{"formula": "Cs₂KRhCl₆", "sg": "No. 225", "case": "in the unit cell of Cs₂AgRhCl₆", "xc": "HSE06", "theoretical smallest direct gap [eV]": 3.577, "median energy of the optical transitions [eV]": 11.52}
{"formula": "GaI2", "sg": "Cm", "xc": "rev-vdW-DF2", "theoretical smallest direct gap [eV]": 2.299}